Simulation summary

Q: What does rVV10 give for C$_{10}$H$_{6}$As$_{4}$S$_{4}$ (space group Fmmm)?
A: The formation energy from the elements is 0.19 eV atom⁻¹.

Task: estimate the r2SCAN+D4 result for Mg2HgZn2S5 (space group I-4m2) (on the lattice of Mg2HgZn2Se5).
Answer: m$_{e}$* 0.21 m_0

Q: What does PBEsol give for Rb$_{3}$CoH$_{6}$ (space group Fm$\bar{3}$m) (+2.4% biaxial strain in the (111) plane, other dimensions held)?
A: The optical transition energy (median) is 5.905 eV, the ΔE vs. the undeformed cell is 2.560 meV atom⁻¹ and the average in-plane stress (tensile positive) is 1.285 GPa.

Q: What does HSE06 give for Li2CdSiTe4 (space group I-42m)?
A: The formation energy from the elements is -0.63 eV atom⁻¹.

Q: What does MACE-MPA-0 (machine-learned potential) give for Nb$_{2}$O$_{5}$ (space group Pmma) (-2% biaxial strain in the (001) plane)?
A: The ΔE vs. the undeformed cell is 12.99 meV atom⁻¹ and the average in-plane stress (tensile positive) is -8.139 GPa.

Task: estimate the PBEsol result for Nb3Ru4In (space group R-3m).
Answer: cell volume per atom 15.6 Å³/atom

Task: estimate the HSE06 result for Na$_{2}$CdSiSe$_{3}$Te (space group Cm) (at 0.5 GPa).
Answer: calculated electronic band gap 1.89 eV

Task: estimate the r2SCAN result for LaYTa2O8 (space group C2) (+2% biaxial strain in the (001) plane, other dimensions held) (remark: doubtful).
Answer: m$_{e}$* 1.53 m_0

Task: estimate the SCAN result for Al$_{4}$Te$_{3}$S$_{3}$ (space group Cm) (remark: doubtful: it includes the strain energy of another functional's geometry).
Answer: formation energy from the elements -0.90 eV atom⁻¹

Task: estimate the GW (G0W0@LDA) result for Ba$_{2}$TlPCl$_{2}$ (space group P$\bar{6}$m2) (-2.25% uniaxial strain along [1-100]).
Answer: calculated lowest direct bandgap 1.386 eV

Q: What does B3PW91 give for C$_{22}$H$_{12}$S$_{2}$ (space group P2$_{1}$) (+3% shear strain between [010] and [100]) (remark: doubtful: the cells may differ in a second way, such as a distortion that only some of them made, so their differences needn't come from the stated change)?
A: The calculated electronic band gap is 2.43 eV.

Task: estimate the r2SCAN result for ZnPbTe2 (space group P4/mmm).
Answer: DOS near E$_{F}$ (about ±0.2 eV) 0.266 states/eV per atom and average Fermi velocity 5.603 10⁵ m/s

Q: What does r2SCAN+D3(BJ)-ATM give for C$_{10}$H$_{4}$Br$_{4}$N$_{2}$ (space group Cc) (at 4 GPa) (remark: doubtful)?
A: The orientationally averaged effective hole mass (harmonic average) is 5.410 m_0.

Task: estimate the PET-OMat-S (machine-learned potential) result for W (space group Fd-3m) (+2.25% biaxial strain in the (001) plane).
Answer: ΔE vs. the undeformed cell 12.72 meV atom⁻¹ and average in-plane stress (tensile positive) 5.418 GPa

Q: What does PBEsol give for Fe$_{3}$Al$_{2}$Si (space group P$\bar{3}$m1) (+2% biaxial strain in the (0001) plane, other dimensions held)?
A: The DOS near E$_{F}$ (about ±0.2 eV) is 0.922 states/eV per atom, the spin polarization near the Fermi level is -42.39 %, the maximum atom-resolved spin moment is 0.425 Bohr magnetons and the average in-plane stress (tensile positive) is 9.765 GPa.

Task: estimate the PBEsol result for Pb$_{4}$Zr$_{3}$O$_{10}$ (space group I4/mmm).
Answer: formation energy from the elements -2.32 eV atom⁻¹